Within r2SCAN+rVV10, the reaction Ga(CH3)3(g) + H* → Ga(CH3)2* + CH4(g) (exchange with a surface group; the two bonds swap partners) at a surface Ge atom next to Ge on 2×1-reconstructed silicon (001) surface passivated with hydrogen (slab area 2.36 nm² per cell) is found to have a TS bond length of the new Ga-Ge bond of 2.77 Å, a TS bond length of the new C-H bond of 1.58 Å, a TS bond length of the scissile Ga-C bond of 2.16 Å, a TS bond length of the scissile Ge-H bond of 1.87 Å and a lower bound on the imaginary frequency of the transition state of 1055 cm-1.